We ran DFT-r2SCAN on a Ga atom (bonded to 4 O; 2.53 Å from the defect) at interstitial H (charge -1; as H on metal; nearest metals Zn at 1.6 Å, Zn at 1.8 Å, Ga at 2.5 Å, Zn at 3.1 Å and Zn at 3.3 Å) in a-In–Ga–Zn–O with cation ratio In:Ga:Zn = 1:3:6 (remark: such values missed their lab check; a learned potential made the glass; usually not the lowest form at this charge) and found that its quadrupole coupling C_Q of ⁷¹Ga is -21.1 MHz and its field-gradient asymmetry η is 0.11.

When a Ga atom (bonded to 4 O; to 5 O without the defect; 2.33 Å from the defect) at an O vacancy (charge +2; the missing O was bonded to 3 Ga; nearest metals Ga at 2.2 Å, Ga at 2.3 Å, Ga at 2.4 Å, Ga at 2.9 Å and Ga at 3.3 Å) in amorphous Ga-Zn oxide (Ga:Zn = 5:1) is calculated with HSE06 on r2SCAN geometries (remark: such values missed their lab check; a learned potential made the glass), the quadrupole coupling C_Q of ⁷¹Ga is 12.8 MHz.